Calculations on the (001) surface of NbPd6Ag (space group P4/mmm) (sites: 1) with RPA, on RPBE's structures yield an E_ads(H) from the RPA of -0.43 eV.

With RPA, on RPBE's structures, we obtain for the (111) surface of L12 ZrPt3 (space group Pm-3m) an E_ads(H) from the RPA of -0.62 eV, an adsorption energy of CO in the random phase approximation of -1.17 eV and a RPA adsorption energy of H relative to that of CO of 0.55 eV.

Calculations on the LiPd6As (001) surface (space group I4/mmm) with RPA, on RPBE's structures yield an E_ads(H) from the RPA of -0.45 eV, an adsorption energy of CO in the random phase approximation of -1.08 eV and a RPA adsorption energy of H relative to that of CO of 0.62 eV.

Calculations on the WSi (001) surface (space group P4/nmm) (sites: 1) with RPA, on RPBE's structures yield an E_ads(H) from the RPA of -0.47 eV, an adsorption energy of OH in the random phase approximation of -1.18 eV and a RPA adsorption energy of H relative to that of OH of 0.72 eV.

With RPA, on RPBE's structures, we obtain for the LaPd2Al3 (10-10) surface (space group P6/mmm) an E_ads(H) from the RPA of -0.57 eV.

Calculations on the (10-10) surface of Zr2Ni3Si (space group P63/mmc) (sites: 1) with RPA, on RPBE's structures yield an E_ads(H) from the RPA of -1.06 eV.

With RPA, on RPBE's structures, we obtain for the Pd2Pt (0001) surface (space group P-3m1) an E_ads(H) from the RPA of -0.47 eV, an adsorption energy of CO in the random phase approximation of -1.33 eV and a RPA adsorption energy of H relative to that of CO of 0.86 eV.

With RPA, on RPBE's structures, we obtain for the (001) surface of CaIrO3 (space group Cmcm) (sites: 1) an E_ads(H) from the RPA of -1.33 eV, an adsorption energy of CH3 in the random phase approximation of -0.37 eV and a RPA adsorption energy of H relative to that of CH3 of -0.95 eV.

Calculations on the SmMgPd (0001) surface (space group P-62m) with RPA, on RPBE's structures yield an E_ads(H) from the RPA of -0.73 eV.

With RPA, on RPBE's structures, we obtain for the MnCo3B4 (111) surface (space group Pm) (sites: 1) an E_ads(H) from the RPA of -0.59 eV.

Calculations on the Ba2NiRh (0001) surface (space group R3m) with RPA, on RPBE's structures yield an E_ads(H) from the RPA of -0.48 eV.

With RPA, on RPBE's structures, we obtain for the Mg2WPt9 (001) surface (space group P4/mmm) an E_ads(H) from the RPA of -0.51 eV, an adsorption energy of CO in the random phase approximation of -1.70 eV and a RPA adsorption energy of H relative to that of CO of 1.19 eV.

Calculations on the LaPdSi3 (001) surface (space group I4mm) (sites: 1) with RPA, on RPBE's structures yield an E_ads(H) from the RPA of -0.36 eV.

Calculations on the rock salt CaS (100) surface (space group Fm-3m) (sites: 1) with RPA, on RPBE's structures yield an E_ads(H) from the RPA of 2.09 eV.

Calculations on the Y3Ir3Al (001) surface (space group Cmcm) with RPA, on RPBE's structures yield an E_ads(H) from the RPA of -1.14 eV.

Calculations on the (100) surface of Ti4CO5 (space group C2/m) (sites: 1) with RPA, on RPBE's structures yield an E_ads(H) from the RPA of 0.25 eV.